Simulation summary

r2SCAN+rVV10 predicts that adsorption structure of MoF6 on bare, non-hydroxylated m-HfO2(001) (adsorbed as the whole molecule, 0.95 per square nanometre) (remark: partly dissociated, with a bond stretched by over 18%; the surface is metastable, as it has a lower form; at best metastable, as a reacted form is lower in r2SCAN+rVV10; a bond of the surface opens) has a surface preparation energy (distortion to the adsorption geometry) of 2.40 eV, an energy cost of distorting the adsorbate from its free geometry to its adsorbed geometry of 3.62 eV, an interaction energy between the distorted adsorbate and distorted surface of -9.12 eV and a nonlocal correlation contribution to the adsorption energy (dispersion) of -0.52 eV.